Calculated properties

SiI2* on mixed Ru/Si-terminated RuSi(110) (CsCl structure) by detailed balance with unit sticking on RPBE//rev-vdW-DF2 (remark: the same calculation in rev-vdW-DF2 missed its lab check on binding energies; some starts fell apart, so it may be short-lived) -> log10 of the desorption rate constant in s⁻¹ (200 °C) 2.5, log10 of the desorption rate constant in s⁻¹ (300 °C) 5.0, log10 of the desorption rate constant in s⁻¹ (400 °C) 6.7